DFT results

crystal, symmetry, measured, method, result
tetragonal In4Mg, I4/m, -, r2SCAN meta-GGA, "ħω_p (intraband, unscreened) 8.67 eV; smallest principal value of unscreened ħω_p 8.61 eV; position of the lowest plasmon resonance 11.22 eV; plasmonic quality factor −ε1/ε2 at 633 nm 2.8; solar-weighted absorptance of an optically thick sample 10 %; daylight transmittance of a 10 nm film 14 %"
BaSr3Ag, Pm-3m, -, r2SCAN meta-GGA, "ħω_p (intraband, unscreened) 2.57 eV; position of the lowest plasmon resonance 4.17 eV; optical transparency window width ΔE above the plasmon 0.00 eV; plasmonic quality factor −ε1/ε2 at 633 nm 0.60; solar-weighted absorptance of an optically thick sample 40 %; daylight transmittance of a 10 nm film 52 %"
Ti2NiAl, I4/mmm, -, r2SCAN meta-GGA, "ħω_p (intraband, unscreened) 2.78 eV; smallest principal value of unscreened ħω_p 1.98 eV; position of the lowest plasmon resonance 16.71 eV; solar-weighted absorptance of an optically thick sample 44 %; daylight transmittance of a 10 nm film 23 %; width of the hyperbolic frequency range 0.00 eV"
fcc Fe, Fm-3m, "Fe (Im-3m): plasma energy = 3.94 eV (from infrared Drude fit, optical)", r2SCAN meta-GGA, "ħω_p (intraband, unscreened) 7.40 eV; position of the lowest plasmon resonance 11.77 eV; plasmonic quality factor −ε1/ε2 at 633 nm 0.38; solar-weighted absorptance of an optically thick sample 34 %; daylight transmittance of a 10 nm film 27 %; average interband ε₂ between 800 and 2500 nm 18"
tetragonal Pd2NiTi, P4/mmm, -, r2SCAN meta-GGA, "ħω_p (intraband, unscreened) 2.62 eV; position of the lowest plasmon resonance 10.14 eV; solar-weighted absorptance of an optically thick sample 36 %; daylight transmittance of a 10 nm film 8 %; width of the hyperbolic frequency range 0.00 eV; average interband ε₂ between 800 and 2500 nm 30"
tetragonal Sn2GaAgBa, I-4m2, -, r2SCAN meta-GGA, "ħω_p (intraband, unscreened) 3.25 eV; smallest principal value of unscreened ħω_p 2.75 eV; position of the lowest plasmon resonance 11.37 eV; solar-weighted absorptance of an optically thick sample 42 %; daylight transmittance of a 10 nm film 19 %; width of the hyperbolic frequency range 0.00 eV"
orthorhombic Zn2AuMgSr, Imm2, -, r2SCAN meta-GGA, "ħω_p (intraband, unscreened) 5.93 eV; smallest principal value of unscreened ħω_p 5.59 eV; position of the lowest plasmon resonance 9.87 eV; plasmonic quality factor −ε1/ε2 at 633 nm 1.9; solar-weighted absorptance of an optically thick sample 25 %; daylight transmittance of a 10 nm film 43 %"
tetragonal Bi4Pd15La, P4/mmm, -, r2SCAN meta-GGA, "ħω_p (intraband, unscreened) 3.02 eV; smallest principal value of unscreened ħω_p 1.69 eV; position of the lowest plasmon resonance 19.74 eV; plasmonic quality factor −ε1/ε2 at 633 nm 0.14; solar-weighted absorptance of an optically thick sample 40 %; daylight transmittance of a 10 nm film 17 %"
hexagonal CuLi2P, P63/mmc, -, r2SCAN meta-GGA, "ħω_p (intraband, unscreened) 2.56 eV; smallest principal value of unscreened ħω_p 1.82 eV; position of the lowest plasmon resonance 0.90 eV; optical transparency window width ΔE above the plasmon 0.71 eV; solar-weighted absorptance of an optically thick sample 70 %; daylight transmittance of a 10 nm film 55 %"
orthorhombic Ga3PtSr2, Pmm2, -, r2SCAN meta-GGA, "ħω_p (intraband, unscreened) 4.32 eV; smallest principal value of unscreened ħω_p 3.75 eV; position of the lowest plasmon resonance 3.06 eV; optical transparency window width ΔE above the plasmon 0.00 eV; plasmonic quality factor −ε1/ε2 at 633 nm 0.52; solar-weighted absorptance of an optically thick sample 42 %"
monoclinic MoNb10, C2/m, -, r2SCAN meta-GGA, "ħω_p (intraband, unscreened) 6.59 eV; smallest principal value of unscreened ħω_p 6.40 eV; position of the lowest plasmon resonance 10.76 eV; plasmonic quality factor −ε1/ε2 at 633 nm 0.17; solar-weighted absorptance of an optically thick sample 30 %; daylight transmittance of a 10 nm film 19 %"
orthorhombic AlGaCuNb, Pmmm, -, r2SCAN meta-GGA, "ħω_p (intraband, unscreened) 4.84 eV; smallest principal value of unscreened ħω_p 4.74 eV; position of the lowest plasmon resonance 17.21 eV; solar-weighted absorptance of an optically thick sample 51 %; daylight transmittance of a 10 nm film 28 %; width of the hyperbolic frequency range 0.00 eV"
orthorhombic Al2Rh5As, Pbam, -, r2SCAN meta-GGA, "ħω_p (intraband, unscreened) 2.60 eV; smallest principal value of unscreened ħω_p 2.30 eV; position of the lowest plasmon resonance 20.98 eV; solar-weighted absorptance of an optically thick sample 42 %; daylight transmittance of a 10 nm film 16 %; width of the hyperbolic frequency range 0.00 eV"
orthorhombic Y6SbS4, Cmcm, -, r2SCAN meta-GGA, "ħω_p (intraband, unscreened) 2.25 eV; smallest principal value of unscreened ħω_p 2.01 eV; position of the lowest plasmon resonance 16.89 eV; plasmonic quality factor −ε1/ε2 at 633 nm 0.45; solar-weighted absorptance of an optically thick sample 45 %; daylight transmittance of a 10 nm film 50 %"
SrPdGa2Ge, Cmcm, -, r2SCAN meta-GGA, "ħω_p (intraband, unscreened) 4.51 eV; smallest principal value of unscreened ħω_p 4.42 eV; position of the lowest plasmon resonance 13.37 eV; plasmonic quality factor −ε1/ε2 at 633 nm 0.06; solar-weighted absorptance of an optically thick sample 43 %; daylight transmittance of a 10 nm film 27 %"
tetragonal AlAuV2, I4/mmm, -, r2SCAN meta-GGA, "ħω_p (intraband, unscreened) 4.09 eV; smallest principal value of unscreened ħω_p 3.66 eV; solar-weighted absorptance of an optically thick sample 47 %; daylight transmittance of a 10 nm film 18 %; average interband ε₂ between 800 and 2500 nm 21"